Crystal & Case & Functional & Remark & Core-level Zn 2p binding-energy shift (relative to its element's mean in the defect-free film) [eV] \\
\hline
In-Zn-O in the amorphous phase (In:Zn at. ratio 1:5) & Zn atom (with a share of the trapped electrons; neighbours O at 1.93, 2.01 and 2.13 Å; nearest metal Zn at 2.66 Å; 1.6 Å from the defect) at an O vacancy (charge 0; the missing O was bonded to 1 In and 3 Zn; nearest metals Zn at 1.6 Å, Zn at 1.7 Å, In at 2.2 Å, Zn at 2.6 Å and Zn at 3.1 Å) & r²SCAN ΔSCF & not checked against measurements; a learned potential made the glass & 0.05 \\